DFT results

cubic perovskite BaMoO₃, uniaxially strained by -1% along [111] by LAK -> DOS within ~0.2 eV of E_F 0.417 states/eV per atom, total energy per atom referenced to zero strain 1.050 meV per atom, σ (uniaxial, tension positive) -2.352 GPa
hexagonal Cu₅Si in P-62m by vdW-DF3-opt2 -> DOS within ~0.2 eV of E_F 0.314 states/eV per atom
CdO in F-43m by DFT-LDA (remark: doubtful: it includes the strain energy of another functional's geometry) -> ΔH_f -1.14 eV/atom; vs measured: CdO (cubic, Fm-3m): formation enthalpy -258.4 kJ/mol (298 K)
tetragonal ordered Mg₀.₂Zn₀.₈Se in I-4m2, (001)-plane biaxial strain: -4.5% by r2SCAN meta-GGA -> total energy per atom referenced to zero strain 24.45 meV per atom, average in-plane stress (tensile positive) -3.909 GPa